| Crystal | Space group | Case | Functional | Adsorption energy ΔE_ads of O bound to a surface metal or metalloid ion [eV] |
|---|---|---|---|---|
| LiVSi₂O₆ | P2₁/c, monoclinic | (1 1 0) facet, on: cation | r²SCAN+U | 0.57 |